Calculated properties

* oxygen vacancy in amorphous InGaZnO4, average over O sites having 3 Ga–O bonds: r2SCAN (remark: a learned potential made the glass; not checked against measurements) relative site energy versus the average O site (q = +2) 0.05 eV
* a 5-atom Ru cluster on α-cristobalite SiO2(101) with 4.9 single silanols per nm², lowest flat-lying form: r²SCAN+rVV10 (remark: may include a change of the surface itself; the program warned about an electronic state) closest Ru···Ru contact within the cluster 2.21 Å, shortest distance to a surface O atom 2.32 Å, cluster charge by Bader (QTAIM) partitioning 0.07 e, Σm_Hirshfeld over the cluster atoms (spin only) 1.9 Bohr magnetons, adhesion energy relative to the free cluster frozen in its supported geometry (positive = bound) 1.63 eV
* single Ru adatom on Ru(0001) with 25% of the surface-layer atoms replaced by Ag: RPBE (remark: not checked against measurements; the added element's arrangement is assumed) ΔE_hop, easy direction 1.846 eV, exchange-mechanism migration barrier of the adatom at the surface 1.718 eV